DFT results

Calculations on the Sr-Au-Bi compound SrAuBi (P4/nmm, no. 129) with DFT-LDA (remark: doubtful: it includes the strain energy of another functional's geometry) yield a total energy with respect to the P-6m2 structure of 31.65 meV/atom. With rev-vdW-DF2, we obtain for the gallium zinc oxide Ga2Zn2O5 (P-3m1, no. 164) (remark: doubtful: the cell is unstable against strain in DFT) a C11 of 114.2 GPa, a C12 of 294.4 GPa, a C13 of 27.05 GPa, a C33 of 73.16 GPa and a C44 of 14.46 GPa. Calculations on the strontium palladium bismuth oxide SrPdBi2O6 (R3, no. 146) with vdW-DF2 (remark: without LO-TO splitting) yield a highest phonon wavenumber at q = 0 (without LO–TO splitting) of 524 cm⁻¹. Calculations on K2FeFCl4 (P4/mmm) with DFT (PBEsol) (remark: not the ground state; doubtful: two programs disagree under PBEsol) yield a median of the optical transition energies of 8.409 eV. With DFT (r2SCAN), we obtain for Fe3PtSi4 (R3) a mass per unit volume of 8.451 g cm⁻³, a mean nearest-neighbor separation of 2.297 Å, a lattice parameter along the a axis of 6.398 Å, a unit-cell edge length c of 7.898 Å and a ⟨d⟩ from the Pt site to its 13 NNs of 2.622 Å. With hybrid DFT (HSE06), we obtain for the cobalt aluminum germanide Co2AlGe (Fm-3m, no. 225) a net spin moment of 0.4 μB/atom. Calculations on Ni3Fe (P63/mmc) with RPA@PBEsol (remark: doubtful: it includes the strain energy of another functional's geometry) yield an E_form of -0.1 eV per atom. Calculations on Yb4Sb2O (I4/mmm) with r²SCAN+D4 yield an optical absorption threshold at 10 per micron of 1.983 eV, a reflectivity R(λ = 589 nm) of 31.44 %, a RI at 589 nm of 3.434, an extinction coefficient at 589 nm of 0.610, a RI at 193 nm of 1.401 and an extinction coefficient at 193 nm of 1.806.